Computed values

compound & system & theory & remark & result \\
\hline
chlorinated m-HfO2(-111) with 9.2 Cl/nm² & top Hf atom (originally bonded to 4 O and 3 Cl) carrying 4 OCH3 (the surface has 4 Cl fewer), 1.31 nm² cell & r²SCAN+rVV10 & a state may be metastable; includes the strain of a crowded layer & QTAIM charge of the Hf atom 2.63 e; Σq_Bader over the ligands -2.58 e; outward atomic displacement of Hf 2.58 Å; shortest Hf-surface bond distance, d_min 2.22 Å; N_b(Hf–surface), remaining 1 \\
C on O's site in a stack of orthorhombic Hf0.5Zr0.5O2 between W(001) electrodes with 6.0 more O per nm² & in the electrode's outer plane at interface 1, at a site bonded to 1 W + 2 Zr, 7.5×10¹³ per cm² & DFT-r2SCAN & one site in one model; the defect moves or rebonds away from this site & d_min of the C atom (bond to W) 1.92 Å; carbon Bader charge -1.45 e \\
I atom elimination from InOI upon gas-phase electron capture to leave the InO⁻ anion & - & CCSD(T)//ωB97X-D3(BJ) & not checked against measurements & thermodynamic threshold energy at 0 K -0.16 eV \\
P21/c ZrO2 co-doped with 3.12% Nb on the cation sublattice and 1.56% N on the anion sublattice & stress-free, one quasi-random Zr31NbO63N cell & HSE06 on r²SCAN+rVV10 geometries & not checked against measurements & shift of the highest occupied level from its position in the polar Pca2_1 phase, using anion alignment -0.06 eV; anion-aligned conduction band edge, with the polar Pca21 phase's conduction band edge as zero -0.07 eV \\
gas-phase dissociative ionization e⁻ + PdCpF → PdCp⁺ + F + 2 e⁻ & - & r²SCAN-D4//ωB97X-D3(BJ) & not checked against measurements; a ground state's spin is unsure & thermodynamic threshold energy at 0 K 10.86 eV \\
(110)-oriented TiO2/SnO2 superlattice in the rutile structure & 3 and 1 cation planes in turn, stress-free, space group P1, the ideal rutile cell's axes a ≤ b & DFT (LDA) & not checked against measurements; the rutile cell can't hold a distortion that may lower it; the cell is polar, so this may be a frozen ferroelectric's response; undoped rutile TiO2 comes out much too soft & ionic contribution to the polarization based on formal charges 5.7 μC cm⁻² \\
short-circuited RuO2(100)/Hf0.5Zr0.5O2(001)/RuO2(100) capacitor with a polar Pca2_1 film and O-terminated electrodes & 8 cation planes thick, ordered alloy, rutile RuO2 strained to fit the film, abrupt single-domain model, polarization counted from cubic fluorite, planes counted from the interface that the polarization points away from & r²SCAN+rVV10 & not checked against measurements; the film became distorted at an interface & PDOS of cation plane 1 at the Fermi level 0.055 per eV per cation; PDOS of cation plane 2 at the Fermi level 0.0032 per eV per cation; PDOS of cation plane 3 at the Fermi level 0.00046 per eV per cation; PDOS of cation plane 4 at the Fermi level 3.2e-05 per eV per cation; PDOS of cation plane 5 at the Fermi level 1.6e-05 per eV per cation; PDOS of cation plane 6 at the Fermi level 0.00017 per eV per cation \\
hydroxylated monoclinic ZrO2(-111) with 4.5 bridging OH nm⁻² & reaction [C6H6N]* + Ru(EtCp)2 → EtCp* + [C6H6N]Ru(EtCp)* (Ru(EtCp)2 = bis(ethylcyclopentadienyl)ruthenium) at a full inhibitor layer of aniline (bound by aniline + OH* → C6H6N* + H2O; 2.3 per nm²), 1.33 nm² cell & HSE06-D3(BJ)//r²SCAN+rVV10 & not checked against measurements; from a constrained structure, not a true saddle & energy of the transition state with respect to the separated reactants 0.95 eV; activation barrier relative to the adsorbed state 2.07 eV \\
SiO2 on Si0.75Ge0.25(001) with the in-plane lattice parameter of the Si0.75Ge0.25 fixed to that of Si & Si dangling bond (backed by two Si and one Ge, a centre of the Pb family) near the interface, 0.9 Å into the Si0.75Ge0.25 from interface 1 & DFT-r2SCAN & one site in one model; the same calculation in HSE06 failed its lab check on Si and SiC & U_eff = E(q+1) + E(q−1) − 2E(q) at q = 0 0.62 eV \\
densified amorphous SiO2 & one Kr atom, at one cell's lowest site, centred 2.73 Å from the nearest atom of the undisturbed glass, closest contact Kr to O 2.93 Å & rev-vdW-DF2 on r²SCAN+rVV10 geometries & not checked against measurements; the glass is a bond-switching model & dissolution energy (referenced to the free gas, negative if favorable) 0.40 eV \\
β-Si3N4(0001) with 6.0 NH2 and 6.0 NH per nm² & surface N atom (bonded to H and Si, and to Hf of the adsorbate; accepting an H bond from N; 0.1 Å above the adsorbate-free surface's top heavy atom) beside the adsorbed product of the step N-Hf(NH2)2(NEtMe)* + NH3 → N-Hf(NH2)3* + HNEtMe (earlier: Hf(NEtMe)4 binds at N-H and loses NEtMe as HNEtMe, then NH3 replaces the grafted group's NEtMe with NH2, releasing HNEtMe (twice)), coverage 0.67 per nm² & HSE06 ΔSCF on r²SCAN+rVV10 geometries & its lab check passed, but had no case like this; the product may have lower forms & BE(N 1s) relative to E_vac of the surface prior to adsorption (single-line experimental calibration) 400.30 eV; N 1s binding energy shift relative to the substrate peak -0.13 eV \\
CoCp(CO)2 adsorbed on Ir(111), with a quarter layer of O in fcc hollows (2×2) & coverage 0.98 per nm², intact & r²SCAN+rVV10 & not checked against measurements; partly dissociated, with a bond stretched by over 18%; at best metastable, as a reacted form is lower in r2SCAN+rVV10; a bond of the surface opens & adsorption energy (negative if bound) -2.39 eV \\
bare Ru(0001) & reaction C6H6N* + H2 → aniline + H* at a full inhibitor layer of aniline (bound by aniline → C6H6N* + ½ H2; 1.9 per nm²), 1.57 nm² cell, gas at 10 Pa & transition-state theory on optB88-vdW//r²SCAN+rVV10 & r2SCAN+rVV10 missed its lab check on layers' densities and losses; the loss may only thin the layer & log10 of the site-normalised net rate (s⁻¹) at 150 °C, parallel reactions not considered -10.2; log10 of the site-normalised net rate (s⁻¹) at 250 °C, parallel reactions not considered -6.6; log10 of the site-normalised net rate (s⁻¹) at 350 °C, parallel reactions not considered -4.2; log10 of the site-normalised net rate (s⁻¹) at 450 °C, parallel reactions not considered -2.5 \\
non-crystalline In–Ga–Zn oxide with [In]:[Ga]:[Zn] = 1:3:2 & Zn atom (bonded to 4 O at 1.87 to 2.13 Å), defect-free, quenched sample 3 & HSE06 on r²SCAN geometries & such values missed their lab check; a learned potential made the glass & C_Q (e²qQ/h) of ⁶⁷Zn 29.8 MHz \\
gaseous GeMe2F2 & name: difluorodimethylgermane & r²SCAN-D4//ωB97X-D3(BJ) & not checked against measurements; the ion is at best metastable & VDE of the anion 2.10 eV \\
bilayer of H-WSTe (S-W-Te from the bottom) on WSe2 sliding from AbA BcB to AbA CaC stacking & sites lettered from the bottom, anions in capitals, strained to a common lattice & DFT (LDA) & not checked against measurements & peak interlayer shear stress (out of AbA BcB stacking) 717 MPa \\